DFT results

RaGdCuS3 (Cmcm) by DFT (r2SCAN) -> average Bader charge of Ra 1.53 e, average Bader charge of Gd 1.90 e, average Bader charge of Cu 0.41 e, average Bader charge of S -1.28 e
SrCuAs2 (#139) by DFT (r2SCAN) -> average Bader charge of Sr 1.41 e, average Bader charge of Cu 0.19 e, average Bader charge of As -0.80 e
C28H26N4NiO10 (#2) by r2SCAN+rVV10 -> average Bader charge of N -1.33 e, average Bader charge of H 0.24 e, average Bader charge of Ni 1.33 e, average Bader charge of C 0.37 e, average Bader charge of O -1.24 e
Pd3Cu2Au4 (#12) by DFT (r2SCAN) -> average Bader charge of Pd -0.02 e, average Bader charge of Cu 0.36 e, average Bader charge of Au -0.17 e
Ca4In3 (#148) by DFT (r2SCAN) -> average Bader charge of Ca 1.27 e, average Bader charge of In -1.69 e
InAsSe3S (#1) by r2SCAN+rVV10 -> average Bader charge of In 1.17 e, average Bader charge of As 0.76 e, average Bader charge of Se -0.43 e, average Bader charge of S -0.65 e
Ba2MnHfSe5 (Cmc21) by r2SCAN+rVV10 -> average Bader charge of Ba 1.44 e, average Bader charge of Mn 1.07 e, average Bader charge of Hf 2.11 e, average Bader charge of Se -1.22 e
Ba2Au3As (Fmmm) by DFT (r2SCAN) -> average Bader charge of Ba 1.39 e, average Bader charge of Au -0.68 e, average Bader charge of As -0.74 e
Cs2Li2HfSe4 (#21) by r2SCAN+rVV10 -> average Bader charge of Cs 0.80 e, average Bader charge of Li 0.88 e, average Bader charge of Hf 1.89 e, average Bader charge of Se -1.31 e
cubic Laves phase TbMn2 by DFT (r2SCAN) -> average Bader charge of Tb 1.22 e, average Bader charge of Mn -0.61 e
Nb2InB (P63/mmc) by DFT (r2SCAN) -> average Bader charge of Nb 1.10 e, average Bader charge of In -0.55 e, average Bader charge of B -1.66 e
Ca8PtAu2 (#12) by DFT (r2SCAN) -> average Bader charge of Ca 1.16 e, average Bader charge of Pt -3.29 e, average Bader charge of Au -2.99 e
Pd4InGa3 (R3) by DFT (r2SCAN) -> average Bader charge of Pd -0.55 e, average Bader charge of In 0.67 e, average Bader charge of Ga 0.51 e
Sr2Ni3P3 (#71) by DFT (r2SCAN) -> average Bader charge of Sr 1.37 e, average Bader charge of Ni -0.05 e, average Bader charge of P -0.86 e
AlP (P42/mnm) by DFT (r2SCAN) -> average Bader charge of Al 2.19 e, average Bader charge of P -2.19 e
PuPt2In7 (#139) by DFT (r2SCAN) -> average Bader charge of Pu 1.02 e, average Bader charge of Pt -1.30 e, average Bader charge of In 0.23 e
K2Li2ThTe4 (#12) by r2SCAN+rVV10 -> average Bader charge of K 0.81 e, average Bader charge of Li 0.87 e, average Bader charge of Th 2.05 e, average Bader charge of Te -1.35 e
Nb4PTe4 (#55) by r2SCAN+rVV10 -> average Bader charge of Nb 1.04 e, average Bader charge of P -1.40 e, average Bader charge of Te -0.69 e
RuPt2 (#63) by DFT (r2SCAN) -> average Bader charge of Ru 0.43 e, average Bader charge of Pt -0.22 e
CaRu4Sn6 (I-42m) by DFT (r2SCAN) -> average Bader charge of Ca 1.42 e, average Bader charge of Ru -0.78 e, average Bader charge of Sn 0.28 e
FeRhSb4 (#2) by DFT (r2SCAN) -> average Bader charge of Fe 0.10 e, average Bader charge of Rh -0.56 e, average Bader charge of Sb 0.12 e
Hf3TiRh4 (#123) by DFT (r2SCAN) -> average Bader charge of Hf 1.59 e, average Bader charge of Ti 1.47 e, average Bader charge of Rh -1.56 e
Ti3Ge (Cmcm) by DFT (r2SCAN) -> average Bader charge of Ti 0.63 e, average Bader charge of Ge -1.88 e
La2Cu4AlSi3 (#115) by DFT (r2SCAN) -> average Bader charge of La 1.50 e, average Bader charge of Cu -0.68 e, average Bader charge of Al 1.27 e, average Bader charge of Si -0.51 e